First-principles data

1. rhombohedral Rb$_2$AuI [R3m, No. 160]: PET-OMat-S (machine-learned potential) elastic constant C44 5.93 GPa, Poisson's ratio (Hill average) 0.299, longitudinal speed of sound in a polycrystal 1.896 km/s, transverse speed of sound in a polycrystal 1.015 km/s, elastic Debye temperature 92.22 K
2. tetragonal In$_5$P$_2$Sb$_3$ [I$\bar{4}$m2, No. 119]: PET-MAD-S 1.6 (machine-learned potential) elastic constant C44 30.95 GPa, Poisson's ratio (Hill average) 0.299, Vickers hardness (empirical estimate) 3.514 GPa, longitudinal speed of sound in a polycrystal 3.893 km/s, transverse speed of sound in a polycrystal 2.083 km/s, elastic Debye temperature 220.5 K
3. rhombohedral PtSn$_3$S$_7$Se [R3m, No. 160]: PET-OMat-S (machine-learned potential) elastic constant C44 25.29 GPa, Poisson's ratio (Hill average) 0.246, longitudinal speed of sound in a polycrystal 3.848 km/s, transverse speed of sound in a polycrystal 2.233 km/s, elastic Debye temperature 255.2 K
4. tetragonal ScSnTe [P4/nmm, No. 129]: PET-OMat-S (machine-learned potential) elastic constant C44 25.72 GPa, Poisson's ratio (Hill average) 0.259, longitudinal speed of sound in a polycrystal 3.925 km/s, transverse speed of sound in a polycrystal 2.238 km/s, elastic Debye temperature 252.3 K
5. LiCu2Si [Fm-3m], at 10 GPa: GGA-PBEsol elastic constant C44 133.0 GPa, Poisson's ratio (Hill average) 0.297, longitudinal speed of sound in a polycrystal 6.500 km/s, transverse speed of sound in a polycrystal 3.495 km/s, elastic Debye temperature 527.2 K
6. HfZr3P2 [I4mm]: PET-OMAD-S (machine-learned potential) elastic constant C44 69.28 GPa, Poisson's ratio (Hill average) 0.312, longitudinal speed of sound in a polycrystal 5.279 km/s, transverse speed of sound in a polycrystal 2.758 km/s, elastic Debye temperature 351.9 K
7. hexagonal Ti$_3$N [P6$_3$22, No. 182]: PET-OMat-S (machine-learned potential) elastic constant C44 82.50 GPa, Poisson's ratio (Hill average) 0.292, longitudinal speed of sound in a polycrystal 7.292 km/s, transverse speed of sound in a polycrystal 3.950 km/s, elastic Debye temperature 546.7 K
8. Ga3AlBAs5 [R3m]: GFN1-xTB (tight binding) elastic constant C44 27.47 GPa, Poisson's ratio (Hill average) 0.310, Vickers hardness (empirical estimate) 4.668 GPa, longitudinal speed of sound in a polycrystal 4.812 km/s, transverse speed of sound in a polycrystal 2.526 km/s, elastic Debye temperature 303.4 K
9. tetragonal LaCuGa$_2$Al [I$\bar{4}$m2, No. 119]: PET-OMat-S (machine-learned potential) elastic constant C44 52.18 GPa, Poisson's ratio (Hill average) 0.248, longitudinal speed of sound in a polycrystal 4.756 km/s, transverse speed of sound in a polycrystal 2.752 km/s, elastic Debye temperature 338.3 K
10. trigonal Y$_2$Pt$_3$PdGa$_2$ [P3m1, No. 156]: PET-OMAD-S (machine-learned potential) elastic constant C44 42.95 GPa, Poisson's ratio (Hill average) 0.345, longitudinal speed of sound in a polycrystal 4.027 km/s, transverse speed of sound in a polycrystal 1.960 km/s, elastic Debye temperature 249.0 K
11. rhombohedral Cd$_2$Hg$_3$Te$_5$ [R3m, No. 160]: Stillinger-Weber (force field) elastic constant C44 14.87 GPa, Poisson's ratio (Hill average) 0.328, longitudinal speed of sound in a polycrystal 2.993 km/s, transverse speed of sound in a polycrystal 1.515 km/s, elastic Debye temperature 156.4 K
12. tetragonal Ta$_4$NiAl [I422, No. 97]: EAM (force field) elastic constant C44 47.35 GPa, Poisson's ratio (Hill average) 0.356, longitudinal speed of sound in a polycrystal 4.005 km/s, transverse speed of sound in a polycrystal 1.895 km/s, elastic Debye temperature 248.3 K